First-principles data

At the r²SCAN level, Sc4N3 [R-3m, no. 166] shows a shear modulus G of 89 GPa and a modulus of elasticity of 221 GPa.
According to r²SCAN, Sc5Si2S3 [Pmmn] has a minimum over directions of the phonon-limited resistivity ρ at 300 K (r2SCAN, with SOC correction if any) of 32.39 micro-ohm cm.
At the Boltzmann equation in PET-MAD, on a structure that the potential relaxed and DFT didn't level, Sr2Al2TiGeB2O12 [P-3] (temperature: 300) shows a relative coherence contribution to the lattice thermal conductivity at 300 K (BTE, machine-learned potential) of 13.02 %, a 4-phonon scattering normalised by total scattering for heat-transporting modes at 300 K (phonon Boltzmann equation, MLFF) of 8.9 %, a MLIP-BTE mean free path Λ50 at 50% thermal conductivity accumulation at 300 K of 9.5 nm, a lattice thermal conductivity κa at 300 K (Boltzmann transport, ML potential) of 5.30 W/(m·K), a κL along b at 300 K (BTE, MLIP) of 5.30 W/(m·K) and a lattice contribution to the c-axis thermal conductivity at 300 K from Boltzmann transport theory with a machine learning potential (MLP) of 1.51 W/(m·K).
According to HSE, MnSe [P63/mmc] has a calculated energy band gap of 2.8 eV. In experiments on MnSe (NaCl type, Fm-3m), the band gap is 2.5 eV.
At the r2SCAN+rVV10 level, ordered Bi2Se1.5S1.5 [Pmc21, no. 26] shows a density of 7.29 g/cm3, an energy relative to competing phases of 11 meV/atom and a cohesive energy of the solid of 3.17 eV/atom.
According to r²SCAN, Nd2PdPtO5 [P42/m, no. 84] has an a-axis lattice thermal conductivity at 300 K (r2SCAN, phonon BTE) of 5.37 W/(m·K), a lattice thermal cond. κ_latt ∥ b (T = 300 K, r2SCAN, Boltzmann eq.) of 5.37 W/(m·K), a lattice thermal conductivity along the c axis at 300 K (BTE, r2SCAN) of 8.26 W/(m·K), a Λ50 at 300 K (phonon BTE, r2SCAN) of 59.8 nm, a κL (avg., isotopically pure, 300 K, r2SCAN-BTE) of 6.50 W/(m·K) and a relative weight of four-phonon processes in the scattering of heat-conducting phonons at 300 K (r2SCAN Boltzmann transport) of 3.9 %.
At the r²SCAN level, KLiBa2Ir2O9 [P63/mmc, no. 194] shows an E_form of -1.7 eV/atom.
At the r²SCAN level, Cu4Au3 [Immm, no. 71] shows a magnetic moment of 0.0 μB per atom.
According to PBEsol, with the gap widened to HSE06's, cinnabar-type mercury selenide has an ion-clamped dielectric constant (Eg increased to the HSE06 value) of 10.0 and a static dielectric constant with the band gap corrected to the HSE06 value of 28.0.
According to r2SCAN+rVV10, CaMg2Bi6 [R-3m] (no spin) has a shear modulus G of 21.6 GPa and a modulus of elasticity of 55.4 GPa.
At the r²SCAN level, GdFeNi2 [R-3m, no. 166] shows an E_form of -0.2 eV/atom.
According to r2SCAN+rVV10, berlinite-type boron phosphate has a magnetic moment of 0.0 μB per atom.
At the r²SCAN level, the rhombohedral perovskite BiAlO3 (0001) surface shows a specific surface energy of 1.1 J/m^2.
At the r²SCAN level, ordered Mg0.25Zn0.75S [P-43m, no. 215] shows an E_form of -1.1 eV/atom.
At the r²SCAN level, Li5Ni4GaTi2O12 [C2] shows a density of 4.99 g/cm3, an energy relative to competing phases of 34 meV/atom and a cohesive energy of the solid of 5.19 eV/atom.
According to r2SCAN, with independent particles, Co3RuB5 [P-1, no. 2] (gap: HSE06, wavelength: 248, period: 100, width: 30, height: 150) has a thin-film refractive index (n) at λ = 248 nm of 2.55 and a k_film(248 nm) of 1.86.